Crystal	Case	Method	Remark	E$_{des}$ of the etch product [eV]
SnF$_{4}$(001) surface	reaction Sn(acac)2* + 2 F* → Sn vacancy + SnF2(acac)2(g) at a top Sn atom (originally bonded to 6 F), A = 1.65 nm² per surface cell	r²SCAN+rVV10	not checked against measurements	4.00
CuCl$_{2}$(001) surface	reaction Cu(CH3CN)* + 2 Cl* → Cu vacancy + CuCl2(CH3CN)(g) at a top Cu atom (originally bonded to 4 Cl), A = 1.67 nm² per surface cell	RPBE//r²SCAN+rVV10	not checked against measurements; a lower magnetic state may exist; a state may be metastable; another spin state is close in energy; includes a change of distant moments; its electronic state is in doubt	0.43
bare NiO(100)	reaction Ni(CH3COO)2* + 2 H* (on O) → Ni vacancy holding 2 H + Ni(CH3COO)2(g) at a top Ni atom (originally bonded to 5 O), 1.38 nm² cell	rev-vdW-DF2//r²SCAN+rVV10	not checked against measurements; a structure isn't fully relaxed; another spin state is close in energy	2.09
adatom on Ir(111)	reaction IrCl2(CO)* → IrCl2(CO)(g) at the added Ir atom (originally bonded to 3 Ir), A = 1.59 nm² per surface cell	RPBE//r²SCAN+rVV10	not checked against measurements; a state may be metastable	2.45
chlorinated monoclinic HfO2(-111), with 9.2 Cl per nm²	reaction Hf(acac)4* → Hf vacancy + Hf(acac)4(g) at a top Hf atom (originally bonded to 4 O and 3 Cl), 1.31 nm² cell	RPBE//r²SCAN+rVV10	not checked against measurements; a state may be metastable; crowded by its periodic images; includes the strain of a crowded layer; may include a rearrangement of the surface	-0.44
bare (111) facet of Cu$_{2}$O	reaction Cu(CH3COO)* + H* (on O) → Cu vacancy holding 1 H + Cu(CH3COO)(g) at a top Cu atom (originally bonded to 1 O), A = 1.24 nm² per surface cell	HSE06-D3(BJ)//r²SCAN+rVV10	not checked against measurements; a state may be metastable; another spin state is close in energy; its electronic state is in doubt	3.57
α-AlF$_{3}$(01$\bar{1}$2), five-coordinated site	reaction Al(CO)2* + 3 F* → Al vacancy + AlF3(CO)2(g) at a top Al atom (originally bonded to 5 F), A = 1.92 nm² per surface cell	HSE06-D3(BJ)//r²SCAN+rVV10	not checked against measurements; a state may be metastable	3.12
MgCl$_{2}$(10$\bar{1}$4) surface	reaction Mg(THF)* + 2 Cl* → Mg vacancy + MgCl2(THF)(g) at a top Mg atom (originally bonded to 5 Cl), A = 1.56 nm² per surface cell	RPBE//r²SCAN+rVV10	not checked against measurements	1.51